Within PBEsol on HSE06 geometries, an aluminum-for-lanthanum substitution in hexagonal lanthanum(III) oxide (charge +1, spin 1/2, about Cs symmetry, nucleus: La with 7 O at 2.32 to 2.67 Å, 2.67 Å from the atom with the most spin) (remark: the isotropic part lacks core polarization) is found to have a ¹³⁹La isotropic hyperfine coupling constant of -17.1 MHz and an anisotropic ¹³⁹La hyperfine coupling constant b (A∥ = a + 2b) of 23.7 MHz.